DFT results

Crystal, Space group, System, Functional, Volume [Å³ per atom]
C₂Si₃, "Cm, No. 8", -3.6% strain applied along the [100] axis, DFT (PBEsol), 11.7
In3SbP2, I-4m2, -1.5% biaxial strain in the (110) plane, DFT (PBE), 29.2
YMgGe, "Cmcm, No. 63", -, MACE-MPA-0 (machine-learned potential), 22.5
SrIn₂, "P6₃/mmc, No. 194", +2% strain applied along the [11̄00] axis, PET-OMAD-S (machine-learned potential), 28.9
Ta₃VO₁₀, "Pm, No. 6", external pressure of 5 GPa, r2SCAN meta-GGA, 13.1
NiAgCu, "I4mm, No. 107", external pressure of 3 GPa, vdW-DF-C09, 12.6
CdZn₂S₃, "Imm2, No. 44", +0.5% equibiaxial strain in (100), DFT (PBEsol), 21.3
WMo, "Imma, No. 74", -1.2% strain applied along the [010] axis, DFT (PBEsol), 15.5
Pt₅PdGe₂Si, "Amm2, No. 38", -, DFT (PBEsol), 14.8
Mo2GaC MAX phase, P63/mmc, +1.5% biaxial strain in the (0001) plane, DFT (PBEsol), 13.2
TaSbO₅, "Pmmm, No. 47", -, DFT (PBE), 14.5
SnPtS₄, "C2/m, No. 12", -1% equibiaxial strain in (100), MACE-MPA-0+D3(BJ) (machine-learned potential), 20.6